Simulation summary

GdPt [Pnma] by r²SCAN => spin magnetic moment of Gd 7.08 μ_B
α-gadolinium by AM05 => spin magnetic moment of Gd 7.18 μ_B [measured: ordered moment = 6.44 μB (single crystal, for Gd, local 4f moment by spin density integration, below saturation at unstated measurement temperature, excludes conduction electron polarization, polarized neutron diffraction)]
GdAg2 [I4/mmm] by LDA => spin magnetic moment of Gd 6.97 μ_B